Simulation summary

1. rock-salt TiC(001) / bcc W(110) junction, sequence from the lowest layer up, 5:7 near-coincidence of surface cells, strains within 1.8%, 9° rotation between one crystal's close-packed rows and the next's: LAK + Landauer transport (remark: the same calculation in r2SCAN missed its lab check on sharp joins of pure metals; an idealized interface) specific resistance 7.93 fΩ m², mean electron reflection probability (incident from the lower TiC) 67.7 %, mean electron reflection probability (incident from the upper W) 86.7 %, Landauer conductance per area 0.09738 ×10¹⁵ S/m²
2. ZnInGaO4 in R3m, Ag on Zn's site: r2SCAN meta-GGA (remark: the spin is unsure) unpaired electrons (charge +1) 0.0, unpaired electrons (charge 0) 1, unpaired electrons (charge -1) 0.0, local moment on the Ag atom (charge 0, in its PAW sphere) 0.44 μB
3. beta-gallium oxide, interstitial O next to interstitial O (Oᵢ–Oᵢ), charge +1, spin 1/2, about C1 symmetry, nucleus: O with 1 O at 1.43 Å and 1 Ga at 1.86 Å, part of the defect, 2.53 Å from the atom with the most spin: PBEsol on HSE06 geometries (remark: this charge is never the stable one) isotropic ¹⁷O hyperfine coupling a -1.53 MHz, axial ¹⁷O hyperfine coupling b (A∥ = a + 2b) -8.39 MHz, quadrupole coupling eQVzz/h of ¹⁷O -18.2 MHz, net spin on the atom (in its Voronoi cell) 0.048 electrons
4. neutral Pd atom interacting with a neutral In atom in vacuum, lowest-energy electronic solution found, vs. two non-interacting atoms: scalar-relativistic ωB97M-V (remark: not checked against measurements) interaction energy (1.4 Å apart) 45.07 eV, interaction energy (1.5 Å apart) 28.29 eV, interaction energy (1.6 Å apart) 17.35 eV, interaction energy (1.8 Å apart) 5.593 eV, interaction energy (2 Å apart) 0.707 eV, interaction energy (2.2 Å apart) -1.170 eV